DFT results

## Pca2_1 ZrO2:(Gd,Ge) with 6.25% Gd and 3.12% Ge on the cation sublattice and 1.56% charge-compensating V_O on the O sublattice, zero external stress, one Zr29Gd2GeO63 SQS supercell, one domain, index 1 for the long axis and 3 for the polar axis, pointing along P relative to fluorite
r2SCAN meta-GGA results
remark: not checked against measurements
elastic stiffness coefficient c11 (Voigt notation): 306 GPa
elastic stiffness coefficient c22 (Voigt notation): 373 GPa
elastic stiffness coefficient c33 (Voigt notation): 377 GPa
elastic stiffness coefficient c23 (Voigt notation): 128 GPa
elastic stiffness coefficient c13 (Voigt notation): 104 GPa
elastic stiffness coefficient c12 (Voigt notation): 126 GPa

## clean Ru(0001), reaction [C2F3O2]* + HfCp(NMe2)3 → NMe2* + [C2F3O2]Hf(C5H5)(NMe2)2* (HfCp(NMe2)3 = (cyclopentadienyl)tris(dimethylamido)hafnium) at a full inhibitor layer of CF3COOH (bound by CF3COOH → C2O2F3* + ½ H2; 6.3 per nm²), 1.57 nm² surface unit cell
optB88-vdW//r2SCAN+rVV10 results
remark: not checked against measurements; a surface atom is drawn up, over an unknown barrier; from a constrained structure, not a true saddle; its electronic state is in doubt; the adsorbed precursor is ionized, so this holds only at about one per cell
reaction barrier from the adsorbed state: 8.25 eV

## substitutional Cu at the Al site 4.2 Å below the Al/Ni-terminated NiAl(110) surface
r2SCAN+rVV10 on rescaled rev-vdW-DF2 geometries results
remark: the same calculation in rev-vdW-DF2 missed its lab check on pure metals
E_sub (Cu replacing Al, solid Cu and Al as references): 1.20 eV

## 4H-SiC (space group P63mc), C on Si's site next to F on C's site, 4H polytype, charge +3, on the Si site with 4 C at 1.88 to 1.89 Å and the C site with 4 Si at 1.88 to 1.90 Å
r2SCAN meta-GGA results
Si Bader charge averaged over 3 atoms located 3.8 Å from the center of the defect: 2.71 e
C Bader charge averaged over 2 atoms located 4.0 Å from the center of the defect: -2.73 e

## NH2- and NH-terminated a-Si3N4 (rearranged structure), one impact of a neutral 15 eV Ar atom, incident along the normal, aimed at a point 0.1 Å from the middle of the widest gap between the top atoms, on a line that passes 1.87 Å from H 2.1 Å below the top and 0.54 Å from N 3.1 Å below the top, slab at 0 K, at the moment of the greatest force on the projectile
r2SCAN molecular dynamics results
remark: one trajectory, not a mean; a learned potential made the glass
force acting on the projectile: 14.8 eV/Å
projectile–N nearest-neighbor distance: 1.88 angstrom
depth of the projectile relative to the highest host atom (positive below, negative above): 1.65 angstrom

## gas-phase dissociative ionization e⁻ + W(CO)4(NCMe) → W(CO)3(NCMe)⁺ + CO + 2 e⁻, NCMe: acetonitrile
r2SCAN-D4//ωB97X-D3(BJ) results
remark: not checked against measurements
thermochemical onset at 0 K: 9.14 eV

## wurtzite AlN with Zn on 8.33% of the cation sites and Si on 8.33% of the cation sites, stress-free, one quasi-random Al40Zn4Si4N48 cell, uniform polarization reversal through the layered hexagonal structure
r2SCAN+rVV10 results
remark: not checked against measurements
switching barrier Eb: 258.6 meV per formula unit
energy difference between the reversed and initial states at fixed dopant positions: 0.7 meV per formula unit
spontaneous polarization Ps (half the switched charge along c): 136.5 μC/cm²

## zinc monoxide, O_i, charge +1, spin 1/2, about C1 symmetry, nucleus: O with 4 Zn at 1.92 to 1.99 Å, 2.82 Å from the atom with the most spin, mean of 2 alike
HSE06 hybrid DFT results
site-projected net spin of p character (PAW sphere): 0.021 electrons

## isolated neutral Na–Ag atom pair, lowest state found, E(AB) − E(A) − E(B)
scalar-relativistic PBE0 results
remark: not checked against measurements
interatomic potential at 0.5 Å: 1010.1 eV
interatomic potential at 0.6 Å: 570.5 eV
interatomic potential at 0.7 Å: 341.3 eV
interatomic potential at 0.8 Å: 213.7 eV
interatomic potential at 0.9 Å: 137.9 eV
interatomic potential at 1 Å: 90.32 eV

## the reaction RuCl2(CO)3* + H* → RuCl(CO)3* + HCl* on Ru/Si-terminated CsCl-type RuSi(110)
harmonic transition-state theory on RPBE//rev-vdW-DF2 results
lg(kf/s⁻¹) at 200 °C, site-normalised, unit coverages: 4.5
lg(kf/s⁻¹) at 300 °C, site-normalised, unit coverages: 6.1
lg(kf/s⁻¹) at 400 °C, site-normalised, unit coverages: 7.2
log10 of the reverse rate constant in s⁻¹ at 300 °C, per site at unit coverages: 8.5

## hydroxylated α-cristobalite SiO2(101) surface with a single-silanol density of 4.9 OH/nm², etch step (*O)3Si(OH) + H2O(g) + H2O(g) → (*O)2Si(OH)2 + *OH + H2O(g) (H2O breaking the Si-O back bond, with a second H2O as the proton's relay), surface unit cell of 1.63 nm²
HSE06-D3(BJ)//r2SCAN+rVV10 results
remark: not checked against measurements
total binding energy of the two co-adsorbed molecules before reaction (negative if bound): -1.46 eV
ΔE (separated reactants → separated products): 0.38 eV
most favorable ΔEr among the sites examined, with reactants and products both at infinite separation: -0.05 eV
reaction energy from the separated reactants to the adsorbed products, before desorption: 0.04 eV

## rhodium monosilicide (space group P213), slip along [100] on the (001) plane, d = 1.43 Å between the atomic planes on either side of the cut
r2SCAN meta-GGA results
modulus of the Burgers vector for this slip: 4.683 angstrom